Simulation summary

With vdW-DF3-opt2, we obtain for ZrSnTe$_{4}$ in Cmc2$_{1}$, No. 36 a calculated band gap of 0.0 eV.

With DFT (r2SCAN), we obtain for La$_{3}$HgN in Pm$\bar{3}$m, No. 221 a calculated band gap of 0.0 eV.